First-principles data

According to hybrid DFT (HSE06), Y4AsSb2Se (P2/m) has a computed VBM–CBM gap of 0.00 eV. According to PET-OMat-S (machine-learned potential), Fe6CdSi (R-3m) has a mean atomic volume of 12.3 Å³ per atom. According to DFT (r2SCAN), Rh4Fe (R-3m) has a net magnetization of 0.69 μB per atom. According to DFT (PBEsol), Ba2VInAl2S8 (P-42m) (remark: without LO-TO splitting) has a top zone-centre optical mode of 461 cm^-1. According to DFT (r2SCAN), V3Mo2Cr4 (P-3m1) (20 GPa) has a D(E) averaged from about 0.2 eV below to about 0.2 eV above E_F of 0.509 states/eV per atom. According to PET-OMat-S (machine-learned potential), TiNi2Si3 (I4/mmm) (remark: without LO-TO splitting) has a top zone-centre optical mode of 480 cm^-1. At the r²SCAN+D3(BJ)-ATM level, C8H20Cl4Se2Sn (P2_1/c) (0.5 GPa) shows an average electron effective mass of 1.76 m₀. At the DFT-LDA level, AgNCO (Pm) shows a computed VBM–CBM gap of 1.40 eV. According to rVV10, C4H8N10O8 (P-1) (2 GPa) (remark: doubtful) has a hole effective mass (harmonic mean over directions) of 3.488 m₀. According to PET-OMat-S (machine-learned potential), ordered CoMoSi1.5Ge0.5 (P4mm) has an elastic stiffness c11 of 187.9 GPa, an elastic stiffness c12 of 205.4 GPa, an elastic stiffness c13 of 148.9 GPa, an elastic stiffness c33 of 239.4 GPa and an elastic stiffness c44 of 53.12 GPa. At the DFT (PBEsol) level, half-Heusler TiPtGe (+2.4% (110) biaxial strain, out-of-plane dimension fixed) shows a hole effective mass (harmonic mean over directions) of 0.627 m₀, a strain energy per atom of 21.16 meV per atom and a mean in-plane stress (negative in compression) of 8.207 GPa. According to PET-MAD-S 1.6 (machine-learned potential), V2CoIrSi2 (P-4m2) has a mean atomic volume of 14.4 Å³ per atom.